Calculated properties

According to r2SCAN+U, Fe₂V₃P₆O₂₄Te (space group P1) has a maximum integrated spin magnetization within an atomic sphere of 3.53 μ_B.
According to DFT-r2SCAN, BaCuO2 (space group Cmcm) has a maximum integrated spin magnetization within an atomic sphere of 0.57 μ_B and a stabilization energy of the best altermagnetic state over the best competing magnetic state of -20 meV per magnetic atom.
At the r2SCAN+rVV10 level, K₆MnS₄ (space group P6₃mc) shows a maximum integrated spin magnetization within an atomic sphere of 4.19 μ_B, an average spin splitting within 1 eV below the valence band maximum of 0.001 eV, an avg. spin splitting (CBM to CBM + 1 eV) of 0.001 eV and a stabilization energy of the best altermagnetic state over the best competing magnetic state of 0.1 meV per magnetic atom.
According to DFT-r2SCAN, Mn₂Pt₄Cu₃ (space group C2/m) has a maximum integrated spin magnetization within an atomic sphere of 3.98 μ_B.